DFT results

| Crystal | Case | Functional | Remark | Result |
|---|---|---|---|---|
| pre-reaction complex of the gas-phase protolysis Sc(NH₂)Br₂ + NH₃ → Sc(NH₂)₂Br + HBr | singlet | ωB97X-D3(BJ) | - | relative entropy at 298 K and 1 bar (vs. separated reactants) -127.3 J/(mol K); total Hirshfeld charge of the reactant 1 fragment -0.29 e |
| β-Si₃N₄(0001) with 6.0 surface NH₂ and 6.0 surface NH species per square nanometre | reaction N-H* + N-SiHCl2* → (N)2SiHCl* + HCl (later ligand exchange; following N-H* + SiHCl3 → N-SiHCl2* + HCl; the grafted Si is bonded to one NH of the surface), 1.50 nm² cell | ωB97M-V//r2SCAN+rVV10 | r2SCAN+rVV10 missed its lab check on barriers; a higher saddle may lie on the way; the path ends above the lowest product, and the step's own rise may be far lower; the saddle covers only a later part of the step | overall barrier height, largest energy difference between any state and a later, higher one, counting desorption 1.86 eV |